First-principles data

an O vacancy with 2 Al substituting for 2 neighboring Hf near the a-HfO2/a-In3GaZn2O8 interface (0.1 Å into the amorphous HfO2 from interface 1) was studied in HSE (remark: one site in one model; a nearby site is lower; a lower state of another sort isn't counted; includes a wider rearrangement of the stack; this method missed its lab check), where its transition level above valence band of amorphous In3GaZn2O8 (+2/0) equals 0.86 eV.